Calculated properties

Calculations on Rb₃Se₈SnY₃ [R3̄m] with r2SCAN+rVV10 yield a nearest neighbours (Sn–Se) of 2.76 Å, a nearest neighbours (Y–Se) of 2.85 Å and a nearest neighbours (Rb–Se) of 3.41 Å.

Calculations on Cu₂O₄S [Fddd] with r2SCAN+SOC yield a valence spin splitting of 0.00 meV, a valence spin splitting coefficient α of 0.00 eV Å, a conduction spin splitting of 0.00 meV and a conduction spin splitting coefficient α of 0.00 eV Å.

Calculations on ordered CaIrIn₁.₅Ga₀.₅ [Cm] with DFT (r2SCAN) (remark: metallic, and in good metals electrons carry most of the heat) yield a bulk over shear modulus of 2.84, a longitudinal sound speed of 3.57 km/s, a transverse sound speed of 1.74 km/s, a mean sound speed of 1.96 km/s, a Debye temperature of 210 K and a minimum lattice thermal conductivity of 0.51 W/(m K).

Calculations on CoGe₂PdSr [I4̄m2] with DFT (r2SCAN) yield a magnetic moment of 0.00 μB per atom.

Calculations on Mg11Ir4In9 [Cmmm] with DFT (r2SCAN) yield a plasma frequency of 4.03 eV, a rms Fermi velocity of 6.14 ×10⁵ m/s, a resistivity times mean free path of 19.8 ×10⁻¹⁶ Ω m², a lowest plasma frequency of 3.67 eV, a highest plasma frequency of 4.28 eV and a resistivity times mean free path along best axis of 17.7 ×10⁻¹⁶ Ω m².

Calculations on Hf2MnIr [P4/mmm] with DFT (r2SCAN) yield an electrons per atom (filled shells, Hf 5d) of 3.1, a band centre from the Fermi level (filled shells, Hf 5d) of -2.76 eV, an electrons per atom (filled shells, Mn 3d) of 6.0, a band centre from the Fermi level (filled shells, Mn 3d) of -1.32 eV, an electrons per atom (filled shells, Ir 5d) of 8.0 and a band centre from the Fermi level (filled shells, Ir 5d) of -3.63 eV.

Calculations on AsCa₄Cl₅ [C2/m] with r2SCAN+rVV10 yield an electron mass (along b) of 0.33 m_e, an electron mass (along c) of 0.44 m_e and an electron mass (normal to the bc plane) of 10 m_e.

With DFT (r2SCAN), we obtain for Na2Hg2OsO6 [C2/m] a formation energy of -1.08 eV per atom.

With DFT (r2SCAN), we obtain for Fe₃MnTi₂ [R3̄m] a resistivity times mean free path along worst axis of 20.2 ×10⁻¹⁶ Ω m² and a spin polarisation of current of 20 %.

With DFT (r2SCAN), we obtain for ordered Hf₂In₀.₅Al₀.₅N [P6̄m2] a nearest neighbours (Hf–N) of 2.24 Å, a nearest neighbours (Hf–Al) of 2.93 Å and a nearest neighbours (Hf–In) of 3.08 Å.

Calculations on Cl₄F₂NpRb₂ [C2/m] with r2SCAN+U yield a magnetic moment of 0.33 μB per atom.

With r2SCAN+U, we obtain for ordered Cu₂Br₀.₅Cl₂.₅ [Pmmn] an other spins edge below the valence band top of 0.19 eV and an other spins edge above the conduction band bottom of 3.15 eV.

With DFT (r2SCAN), we obtain for Hf₃Ir₂Sn₃ [P6̄2m] an electrons per atom (filled shells, Hf 5d) of 3.1, a band centre from the Fermi level (filled shells, Hf 5d) of -3.18 eV, an electrons per atom (filled shells, Ir 5d) of 8.0, a band centre from the Fermi level (filled shells, Ir 5d) of -3.40 eV, an electrons per atom (filled shells, Sn 5s) of 1.3 and a band centre from the Fermi level (filled shells, Sn 5s) of -8.14 eV.

With DFT (r2SCAN), we obtain for B₂FeV₂ [Immm] a nearest neighbours (B–B) of 1.73 Å, a nearest neighbours (Fe–B) of 2.08 Å and a nearest neighbours (V–B) of 2.25 Å.

Calculations on Mg₃Pd₄ [R3̄] with DFT (r2SCAN) yield a colour CIELAB (L*) of 83, a colour CIELAB (a*) of 1, a colour CIELAB (b*) of 6 and a colour CIELAB (C*) of 6.

Calculations on InRh₅Y₆ [Immm] with DFT (r2SCAN) yield a unscreened plasma energy of free electrons of 4.56 eV, a least unscreened plasma energy over polarisations of 4.44 eV, a lowest plasmon of 11.18 eV, a plasmonic quality −ε1/ε2 at 633 nm of 0.42, a sunlight absorbed by an opaque piece of 40 % and a daylight through a 10 nm film of 46 %.